{"compound": "ordered Zn0.25Cd0.5Hg0.25Se", "space_group": "Pmm2, No. 25", "method": "HSE06", "computed smallest direct gap [eV]": 1.157}
{"compound": "Mg3Zn3SnO8", "space_group": "C2/m, No. 12", "method": "SevenNet-l3i5 (machine-learned potential)", "energy of formation [eV per atom]": -1.88}
{"compound": "Ti3WAl2", "space_group": "P4/mmm, No. 123", "method": "PBEsol", "lowest optical phonon at the zone centre (negative if imaginary) [cm⁻¹]": 144.4}
{"compound": "Sr3SnS4", "space_group": "Pmm2, No. 25", "system": "under 6 GPa", "method": "vdW-DF", "remark": "doubtful", "volume [Å³ per atom]": 25.8}
{"compound": "Sc6Ga2N", "space_group": "Fm-3m, No. 225", "method": "r2SCAN", "volume [Å³ per atom]": 18.8}
{"compound": "ordered Ge0.5Si0.5O2", "space_group": "Cmmm, No. 65", "method": "r2SCAN+D3(BJ)", "static permittivity": 11.5}
{"compound": "KTlAu4Nb2S8", "space_group": "Pm, No. 6", "method": "HSE06", "computed smallest direct gap [eV]": 2.226, "hole mass (harmonic mean over directions) [m_e]": 0.965}
{"compound": "Ca2CdIBr5", "space_group": "Cm, No. 8", "method": "rVV10", "remark": "without LO-TO splitting", "top optical phonon [cm⁻¹]": 228}
{"compound": "InAl4As2Sb3", "space_group": "Cm", "system": "-2% uniaxial strain along [010]", "method": "rev-vdW-DF2", "computed band gap [eV]": 0.70}
{"compound": "ordered Hf1.5Ti0.5Rh", "space_group": "P4/mmm, No. 123", "method": "rev-vdW-DF2", "density of states within about 0.2 eV of the Fermi level [states/eV per atom]": 0.896}
{"compound": "Sc2NiTl", "space_group": "P4/mmm", "method": "PBEsol", "volume [Å³ per atom]": 18.7}
{"compound": "HfAg5", "space_group": "P4/mmm, No. 123", "system": "+1% isotropic strain within the (001) plane", "method": "mBEEF", "computed band gap [eV]": 0.00}
{"compound": "Mg4RhCu", "space_group": "I422, No. 97", "method": "OFR2", "density of states within about 0.2 eV of the Fermi level [states/eV per atom]": 0.241}
{"compound": "sinoite (disilicon dinitride oxide)", "system": "+1.5% isotropic strain within the (001) plane", "method": "r2SCAN", "energy relative to the unstrained cell [meV/atom]": 5.825, "mean in-plane stress, positive in tension [GPa]": 5.674}
{"compound": "AgCuAlTe3", "space_group": "P1, No. 1", "system": "cell parameters taken from AgMnAlTe3", "method": "r2SCAN", "mean distance to the nearest neighbour [Å]": 2.666, "mean distance from the Cu site to its 4 nearest neighbours [Å]": 2.632}
{"compound": "Al4BP5", "space_group": "R3m, No. 160", "method": "SevenNet-0 (machine-learned potential)", "energy of formation [eV per atom]": -0.45}
{"compound": "CaMgNb2B8", "space_group": "Immm, No. 71", "method": "r2SCAN", "density [g/cm³]": 4.658, "mean distance to the nearest neighbour [Å]": 2.016, "lattice constant a [Å]": 3.084, "lattice constant b [Å]": 5.326, "lattice constant c [Å]": 14.61, "mean distance from the Mg site to its 18 nearest neighbours [Å]": 2.788}
{"compound": "L12-ordered Ni3Co", "experimental value": "Ni3Co (Fm-3m): ordered moment 1.9 μB (for Co, neutron diffraction)", "method": "r2SCAN+rVV10", "density of states within about 0.4 eV of the Fermi level [states/eV per atom]": 1.115, "spin polarisation near the Fermi level [%]": -76.75, "largest spin moment on one atom [μB]": 2.082}
{"compound": "HfNi4", "space_group": "I4/m, No. 87", "method": "HSE06", "volume [Å³ per atom]": 12.3}
{"compound": "N2S3O", "space_group": "Cc, No. 9", "method": "rVV10", "energy of formation [eV per atom]": 0.04}
{"compound": "Bi2Te3", "space_group": "Pnma", "experimental value": "Bi2Te3 (R-3m): formation enthalpy -77.4 kJ/mol (298 K)", "method": "PET-OMAD-S+D3(BJ) (machine-learned potential)", "energy of formation [eV per atom]": -0.18}
{"compound": "SrAuBi", "space_group": "F-43m, No. 216", "method": "MGGAC", "density of states within about 0.4 eV of the Fermi level [states/eV per atom]": 0.106}
{"compound": "changchengite (IrBiS)", "method": "HSE06", "remark": "doubtful: it includes the strain energy of another functional's geometry", "energy of formation [eV per atom]": -0.41}
{"compound": "Cs2TaOF5", "space_group": "I4mm, No. 107", "method": "MACE-MPA-0 (machine-learned potential)", "lowest optical phonon at the zone centre (negative if imaginary) [cm⁻¹]": 22.25}